Compound & Symmetry & System & Functional & Remark & Result \\
\hline
4H-CSi & P6$_{3}$mc & Ni incorporated on the Si sublattice, 4H polytype, charge state 0, S = 1, hexagonal Si site, approximately Cs symmetry & PBEsol on HSE06 geometries & - & total carbon spin population 0.90 electrons; total nickel spin population 0.89 electrons; total silicon spin population 0.21 electrons \\
diamond (C) & - & substitutional Mg, q = -1, S = 1/2, approximately C_3v symmetry & DD-PBE0 on HSE06 geometries & - & total carbon spin population 0.94 electrons; total magnesium spin population 0.06 electrons \\
diamond cubic Si & Fd-3m & Zn on Si's site next to interstitial C, charge -1, spin 1/2, about C2v symmetry & PBEsol on HSE06 geometries & a lower, rearranged state exists & total carbon spin population 0.40 electrons; total silicon spin population 0.58 electrons; total zinc spin population 0.02 electrons \\